MgZn3O4 (space group P3m1), (11-20) surface, 6.5 Å film | HSE06@PBE | electron affinity 3.85 eV
monoclinic gallium(III) sulfide(010) surface (space group Cc, no. 9), film thickness 6.6 Å | PBE+D3(BJ) | electron affinity 3.91 eV
ordered Hf0.8Zr0.2Se2 (space group C2/m, no. 12), atomically thin sheet, layer count 2 | LAK | electron affinity 4.93 eV
wurtzite CdTe (space group P63mc), (11-20) surface, 9.2 Å film | PBE+D3(BJ) | electron affinity 3.65 eV; vs measured: CdTe (zinc blende, F-43m): electron affinity 4.28 eV (300 K)